Task: estimate the r²SCAN molecular dynamics result for one impact of a neutral 15 eV Ar atom on bare germanium (100) with p(2×2) dimer buckling (incident along the normal, on a line that passes 1.00 Å from Ge 1.6 Å below the top and 1.57 Å from Ge 3.0 Å below the top, slab at 0 K, depths below the host's highest atom, negative above it) (remark: one trajectory, not a mean).
Answer: nearest-neighbor distance dNN of the projectile at 1.3 fs 3.91 Å, nearest-neighbor distance dNN of the projectile at 8.9 fs 3.49 Å, nearest-neighbor distance dNN of the projectile at 16.6 fs 2.99 Å, nearest-neighbor distance dNN of the projectile at 24.4 fs 2.53 Å, nearest-neighbor distance dNN of the projectile at 33 fs 2.03 Å and nearest-neighbor distance dNN of the projectile at 39.2 fs 1.87 Å

Task: estimate the r²SCAN molecular dynamics result for one impact of a neutral 35 eV Ar atom on Mo(110)-(2×1)-O, 0.5 ML O in threefold hollow sites (incident along the normal, aimed at a point 0.1 Å from the highest Mo atom, on a line that passes 1.77 Å from O 1.1 Å above the top and 1.78 Å from O 1.1 Å above the top, slab at 0 K, depths below the host's highest atom, negative above it) (remark: one trajectory, not a mean).
Answer: nearest-neighbor distance dNN of the projectile at 33.9 fs 2.18 Å, nearest-neighbor distance dNN of the projectile at 43.3 fs 2.68 Å, nearest-neighbor distance dNN of the projectile at 52.4 fs 2.91 Å, nearest-neighbor distance dNN of the projectile at 61.5 fs 2.96 Å, nearest-neighbor distance dNN of the projectile at 79.6 fs 3.24 Å and nearest-neighbor distance dNN of the projectile at 88.6 fs 3.53 Å

Q: What does r²SCAN molecular dynamics give for one impact of a neutral 50 eV Ar atom on clean Si(100)-p(2×2) asymmetric-dimer surface after addition of 13.5 F/nm² (incident along the normal, on a line that passes 1.99 Å from F 0.9 Å above the top and 1.23 Å from F 0.2 Å below the top, slab at 0 K, depths below the host's highest atom, negative above it) (remark: one trajectory, not a mean)?
A: The nearest-neighbor distance dNN of the projectile at 0.8 fs is 3.26 Å, the nearest-neighbor distance dNN of the projectile at 5 fs is 2.78 Å, the nearest-neighbor distance dNN of the projectile at 9.2 fs is 2.37 Å, the nearest-neighbor distance dNN of the projectile at 13.4 fs is 2.11 Å, the nearest-neighbor distance dNN of the projectile at 17.8 fs is 1.75 Å and the nearest-neighbor distance dNN of the projectile at 21.5 fs is 1.62 Å.

Task: estimate the r²SCAN molecular dynamics result for one impact of a neutral 35 eV Ar atom on (2×1)-reconstructed Si₀.₅Ge₀.₅(100) surface with every dimer atom capped by a single Cl (incident along the normal, aimed at a point 0.1 Å from the middle of the widest gap between the top atoms, on a line that passes 1.85 Å from Ge 1.2 Å below the top and 0.23 Å from Ge 2.5 Å below the top, slab at 0 K, depths below the host's highest atom, negative above it) (remark: one trajectory, not a mean).
Answer: nearest-neighbor distance dNN of the projectile at 234.2 fs 4.11 Å

Task: estimate the r²SCAN molecular dynamics result for one impact of a neutral 25 eV Ar atom on α-Al₂O₃(0001), hydroxylated (bridging OH: 15.3 per nm²) (incident along the normal, aimed at a point 0.1 Å from the highest Al atom, on a line that passes 1.63 Å from H 0.8 Å above the top and 1.67 Å from H 0.8 Å above the top, slab at 0 K, depths below the host's highest atom, negative above it) (remark: one trajectory, not a mean).
Answer: nearest-neighbor distance dNN of the projectile at 1.2 fs 2.96 Å, nearest-neighbor distance dNN of the projectile at 7.1 fs 2.44 Å, nearest-neighbor distance dNN of the projectile at 13 fs 2.03 Å, nearest-neighbor distance dNN of the projectile at 19 fs 1.90 Å, nearest-neighbor distance dNN of the projectile at 27 fs 1.72 Å and nearest-neighbor distance dNN of the projectile at 30 fs 1.64 Å

Task: estimate the r²SCAN molecular dynamics result for one impact of a neutral 50 eV Ar atom on bare Cu(111) (incident at 75° from the normal, on a line that passes 1.76 Å from Cu at the top and 1.16 Å from Cu at the top, slab at 0 K, depths below the host's highest atom, negative above it) (remark: one trajectory, not a mean).
Answer: nearest-neighbor distance dNN of the projectile at 26 fs 3.09 Å, nearest-neighbor distance dNN of the projectile at 30.1 fs 2.86 Å, nearest-neighbor distance dNN of the projectile at 59.8 fs 2.15 Å, nearest-neighbor distance dNN of the projectile at 67.6 fs 1.75 Å, nearest-neighbor distance dNN of the projectile at 85.8 fs 2.24 Å and nearest-neighbor distance dNN of the projectile at 115.8 fs 3.07 Å

Task: estimate the r²SCAN molecular dynamics result for one impact of a neutral 50 eV Ar atom on adsorbate-free W(110) (incident at 55° from the normal, on a line that passes 1.28 Å from W at the top and 1.59 Å from W at the top, slab at 0 K, depths below the host's highest atom, negative above it) (remark: one trajectory, not a mean).
Answer: nearest-neighbor distance dNN of the projectile at 102.4 fs 4.55 Å

Task: estimate the r²SCAN molecular dynamics result for one impact of a neutral 25 eV H atom on bare TiN(100) slab (incident along the normal, aimed at a point 0.1 Å from the highest Ti atom, on a line that passes 0.10 Å from Ti 0.2 Å below the top and 0.10 Å from N 2.2 Å below the top, slab at 0 K, depths below the host's highest atom, negative above it) (remark: the pseudopotentials make the closest collision's repulsion too high; one trajectory, not a mean; leaves out the loss to the electrons, which may be larger).
Answer: nearest-neighbor distance dNN of the projectile at 5.5 fs 1.82 Å and nearest-neighbor distance dNN of the projectile at 6.4 fs 2.47 Å